First-principles data

compound  symmetry  case  theory  result
Ti2Zr3Hf3O16  C2  -  SevenNet-l3i5 (machine-learned potential)  shear modulus (VRH average) 49.68 GPa; modulus of elasticity (Hill average) 136.5 GPa
MoWSe3Te  -  ultrathin sheet, εxx = +1.5%, other strain components zero, x ∥ shortest lattice vector  rev-vdW-DF2  theoretical band-gap energy 1.34 eV